Calculations on an H at an O vacancy site in amorphous Sn Zn oxide with Sn and Zn in the atomic ratio 1:1 (averaged over sites) with DFT-HSE06 (remark: a learned potential made the glass; not checked against measurements; the RPA puts such levels lower in energy; some of its traps are shallow in r2SCAN, and may ionise in a larger cell) yield a (-/+) thermodynamic transition level below the conduction band edge of -0.53 eV and a position of the +1/-1 charge-state transition below the conduction band bottom, once each charge state has taken any downhill hop of -0.78 eV.

Calculations on one Cl atom replacing one O atom in amorphous Ga-Zn oxide (Ga:Zn atomic ratio 1:2) (parent site O, CN = 4: Ga (1.85 Å), Zn (2.01, 2.01, 2.10 Å)) with HSE06 (relaxed in HSE06) (remark: a learned potential made the glass; not checked against measurements; one site in one model; one of its charges may have a lower form; may include the glass's own relaxation; the ion has left its site, so it's more like an interstitial near a neutral vacancy; includes a lasting rearrangement of the glass) yield a (-/+) thermodynamic transition level below the conduction band edge of -0.05 eV.

Calculations on oxygen interstitial defect in a-In-Zn-O, In/Zn = 1/5 (site that relaxes to a peroxide ion in charge state 0, with one O bonded to two In at 2.16 and 2.21 Å and the second O to two Zn at 1.97 and 2.00 Å) with DD-PBE0 (remark: a learned potential made the glass; not checked against measurements, and a related check on crystals missed; one site in one model; includes a lasting rearrangement of the glass) yield a (2-/0) thermodynamic transition level below the conduction band edge of 1.22 eV.

Calculations on one N atom replacing one O atom in amorphous Ga-Zn oxide (Ga:Zn atomic ratio 5:1) (averaged over sites) with HSE06 (relaxed in HSE06) (remark: a learned potential made the glass; not checked against measurements, and a related check on crystals missed; the RPA puts such levels lower in energy) yield a (-/+) thermodynamic transition level below the conduction band edge of 1.58 eV.

With HSE06 (relaxed in HSE06), we obtain for H_i defect in amorphous In-Al-Zn oxide, cation ratio In:Al:Zn = 3:1:2 (N = 154 atoms, sample 5) (remark: a learned potential made the glass; not checked against measurements; the RPA puts such levels lower in energy) a depth of the (+1/-1) level below the conduction band edge with each charge state at its most stable site and only the hydride counted at -1 of -0.88 eV and a trap depth below E_C of the (+1/-1) level, with the energetically preferred site taken for each charge of -0.55 eV.

Calculations on freestanding monolayer h-BN with Y substituted at the B site with dielectric-dependent range-separated hybrid r2SCAN (remark: the conduction band edge is a weakly bound state; such values missed their lab check) yield a (0/+) thermodynamic transition level below the conduction band edge of 7.05 eV.

Calculations on oxygen interstitial defect in a-In-Zn-O, In/Zn = 2/1 (at a site where it rests at charge 0 as a peroxide ion, with O bonded to In at 2.16 Å, In at 2.36 Å, In at 2.43 Å, In at 2.57 Å, and O bonded to In at 2.20 Å, In at 2.31 Å) with DFT-HSE06 (remark: a learned potential made the glass; not checked against measurements, and a related check on crystals missed; a single hole may be bound too weakly; one site in one model; includes a lasting rearrangement of the glass; a lower form of another sort isn't counted) yield a (-/0) thermodynamic transition level below the conduction band edge of 0.13 eV and a (-/0) thermodynamic transition level above the valence band edge of 1.76 eV.

Calculations on oxygen interstitial defect in a-In-Ga-O, In/Ga = 1/5 (site where the 0 charge state forms a peroxide anion, each O coordinated to two Ga, at 2.00 and 2.09 Å for one O and 1.87 and 1.99 Å for the other) with DD-PBE0 (remark: a learned potential made the glass; not checked against measurements, and a related check on crystals missed; one site in one model; includes a lasting rearrangement of the glass) yield a (2-/0) thermodynamic transition level below the conduction band edge of 1.86 eV and a (2-/0) thermodynamic transition level above the valence band edge of 2.52 eV.